{"formula": "Ca2Pt3AuAl4", "sg": "P-4m2, no. 115", "xc": "DFT-r2SCAN", "average net Bader charge per Ca atom [e]": 1.45, "average net Bader charge per Pt atom [e]": -2.85, "average net Bader charge per Au atom [e]": -1.71, "average net Bader charge per Al atom [e]": 1.83}
{"formula": "Ti2CoGe2", "sg": "C2/m, no. 12", "xc": "DFT-r2SCAN", "average net Bader charge per Ti atom [e]": 1.35, "average net Bader charge per Co atom [e]": -0.86, "average net Bader charge per Ge atom [e]": -0.92}
{"formula": "RhSbS", "sg": "P213", "xc": "DFT-r2SCAN", "average net Bader charge per Rh atom [e]": -0.09, "average net Bader charge per Sb atom [e]": 0.77, "average net Bader charge per S atom [e]": -0.69}
{"formula": "ScTaPd2Sn2", "sg": "Pmn2_1, no. 31", "xc": "DFT-r2SCAN", "average net Bader charge per Sc atom [e]": 1.61, "average net Bader charge per Ta atom [e]": 1.37, "average net Bader charge per Pd atom [e]": -1.41, "average net Bader charge per Sn atom [e]": -0.08}
{"formula": "Zr3GaP", "sg": "Cmcm, no. 63", "xc": "DFT-r2SCAN", "average net Bader charge per Zr atom [e]": 1.26, "average net Bader charge per Ga atom [e]": -1.70, "average net Bader charge per P atom [e]": -2.08}
{"formula": "Ba2Cu3Ge5", "sg": "Ibam, no. 72", "xc": "DFT-r2SCAN", "average net Bader charge per Ba atom [e]": 1.22, "average net Bader charge per Cu atom [e]": -0.17, "average net Bader charge per Ge atom [e]": -0.39}
{"formula": "Na3Li2PuO6", "sg": "C2/m, no. 12", "xc": "r2SCAN+U", "average net Bader charge per Na atom [e]": 0.87, "average net Bader charge per Li atom [e]": 0.91, "average net Bader charge per Pu atom [e]": 2.69, "average net Bader charge per O atom [e]": -1.18}
{"formula": "Ag5PSe4Cl2", "sg": "Amm2, no. 38", "xc": "DFT-r2SCAN", "average net Bader charge per Ag atom [e]": 0.45, "average net Bader charge per P atom [e]": 0.50, "average net Bader charge per Se atom [e]": -0.37, "average net Bader charge per Cl atom [e]": -0.62}
{"formula": "Cs12PaO7", "sg": "R-3, no. 148", "xc": "r2SCAN+rVV10", "average net Bader charge per Cs atom [e]": 0.57, "average net Bader charge per Pa atom [e]": 2.83, "average net Bader charge per O atom [e]": -1.38}
{"formula": "BaCeSe4", "sg": "C2/m, no. 12", "xc": "r2SCAN+rVV10", "average net Bader charge per Ba atom [e]": 1.44, "average net Bader charge per Ce atom [e]": 1.83, "average net Bader charge per Se atom [e]": -0.82}
{"formula": "ordered Sn3AsSe1.5S0.5", "sg": "C2/m, no. 12", "xc": "r2SCAN+rVV10", "average net Bader charge per Sn atom [e]": 0.88, "average net Bader charge per As atom [e]": -0.84, "average net Bader charge per Se atom [e]": -0.86, "average net Bader charge per S atom [e]": -1.03}
{"formula": "ZrNiB4", "sg": "Pbam, no. 55", "xc": "DFT-r2SCAN", "average net Bader charge per Zr atom [e]": 1.87, "average net Bader charge per Ni atom [e]": 0.23, "average net Bader charge per B atom [e]": -0.52}
{"formula": "lithium selenogallate", "sg": "Pna2_1, no. 33", "xc": "DFT-r2SCAN", "average net Bader charge per Li atom [e]": 0.88, "average net Bader charge per Ga atom [e]": 1.12, "average net Bader charge per Se atom [e]": -1.00}
{"formula": "HfTaNb4", "sg": "C2/m, no. 12", "xc": "DFT-r2SCAN", "average net Bader charge per Hf atom [e]": 0.71, "average net Bader charge per Ta atom [e]": -0.21, "average net Bader charge per Nb atom [e]": -0.12}
{"formula": "Y4ZnInO", "sg": "Cmcm", "xc": "DFT-r2SCAN", "average net Bader charge per Y atom [e]": 1.51, "average net Bader charge per Zn atom [e]": -2.16, "average net Bader charge per In atom [e]": -2.32, "average net Bader charge per O atom [e]": -1.55}
{"formula": "C20H26Cl6N6O4Pu", "sg": "P-1", "xc": "r2SCAN+rVV10", "average net Bader charge per N atom [e]": -1.37, "average net Bader charge per H atom [e]": 0.30, "average net Bader charge per Pu atom [e]": 2.54, "average net Bader charge per C atom [e]": 0.31, "average net Bader charge per O atom [e]": -1.04, "average net Bader charge per Cl atom [e]": -0.68}